crystal & case & theory & outward relaxation of surface Ge atoms relative to the slab center [Å] \\
\hline
L21 FeCo$_{2}$Ge & (111) slab, outermost layer half a layer of Ge, subsurface Co & r²SCAN & -0.14 \\